DFT results

- orthorhombic HfTaSi [Ima2, orthorhombic]: GGA-PBEsol K_0 185 GPa
- AuCu2GaTe4 [I-42m], Cd substituting for Ga, 1 in 4: MACE-MPA-0 (machine-learned potential) ΔE_sub 0.56 eV
- orthorhombic FeNi5 [Cmmm, orthorhombic]: GGA-PBEsol (remark: without LO-TO splitting) highest optical phonon frequency at Γ 291 cm⁻¹
- orthorhombic La6Ag5Al [Cmmm, orthorhombic]: r²SCAN mean atomic volume 27.8 Å³/atom
- BaP3 [C2/m]: mBEEF ΔE_f -0.80 eV atom⁻¹
- NiRu2Cu2Al5 [Cm]: r²SCAN mean atomic volume 14.0 Å³/atom
- tetragonal Ga2Al3Sb5(1 0 0) [I-4m2, tetragonal], 8.7 Å slab: r²SCAN valence band maximum below the vacuum level 4.97 eV
- monoclinic InTaO3(0 1 0) [C2/m, monoclinic], 8.3 Å slab: HSE (remark: doubtful: it includes the strain energy of another functional's geometry) E_surf 0.79 J m-2
- tetragonal ZrCuGeAs [P4/nmm, tetragonal], silicon substituting for germanium (Si(Ge)), 12.5% Si doping: GGA-PBEsol density of states within about 0.4 eV of the Fermi energy 0.183 states/eV per atom
- trigonal CdHgSeTe [P3m1, trigonal], chlorine substituting for selenium (Cl(Se)) (site 1 of 3), 1 in every 9 substituted: r2SCAN+rVV10 ΔE_sub -0.16 eV
- cubic Cs2PoI6(1 1 1) [Fm-3m, cubic], 13.5 Å slab: TM valence band maximum below the vacuum level 5.79 eV
- InSn [I41/amd], (110) surface, 3.4 Å film: BEEF-vdW (remark: doubtful: it includes the strain energy of another functional's geometry) E_surf 0.50 J m-2
- MgCd3ZnTe5 [R3m], (11-20) surface, 9.0 Å film: HSE electron affinity 3.47 eV
- SnGeSe4, bismuth substituting for tin (Bi(Sn)) in a sheet, 1 in every 4 substituted: LDA work function φ 6.08 eV
- tetragonal GdScGe(1 0 0) [I4/mmm, tetragonal], 6.3 Å slab: GGA-PBEsol E_surf 1.39 J m-2
- YRhZn4 [F-43m], neutral Rh vacancy, 24-atom cell, from the pure elements: GGA-PBEsol energy of formation 3.18 eV
- rhombohedral Y2CI2 [R-3m, rhombohedral], ultrathin sheet, 1-layer: HSE06+D3 theoretical energy gap 1.21 eV
- rhombohedral Zr3N2(11-20) [R3m, rhombohedral], 8.0 Å slab: HSE density of states within about 0.2 eV of the Fermi energy 0.454 states/eV per atom
- tetragonal Ca2RhIn8 [P4/mmm, tetragonal], neutral vacancy on the calcium sublattice (V(Ca)), 33-atom supercell, referenced to the pure elements: GGA-PBEsol energy of formation 1.98 eV
- CaAuAl [Pnma], neutral Au interstitial, 24-atom cell, from the pure elements: r2SCAN+SOC (remark: doubtful: it includes the strain energy of another functional's geometry) energy of formation 1.12 eV
- tetragonal SrCa11 [P4/mmm, tetragonal], yttrium substituting for calcium (Y(Ca)) (site 3 of 5), 1 in every 22 substituted: r²SCAN density of states within about 0.4 eV of the Fermi energy 1.123 states/eV per atom
- monoclinic BaSn2O3(1 1 0) [C2/c, monoclinic], 15.0 Å slab: HISS+SOC electron affinity 3.04 eV
- monoclinic Rb5H3Cl2(0 1 0) [C2/m, monoclinic], 6.5 Å slab: HSE (remark: doubtful: the cells may differ in a second way, such as a distortion that only some of them made, so their differences needn't come from the stated change) electron affinity 0.64 eV
- stannite Cu2HgSiTe4 [I-42m, tetragonal], arsenic substituting for copper (As(Cu)), 1 in every 8 substituted: r²SCAN lattice parameter a 6.331 Å, unit-cell edge length c 11.54 Å, mean dopant–neighbour distance over the 4 closest atoms 2.852 Å, change in average atomic volume 3.222 %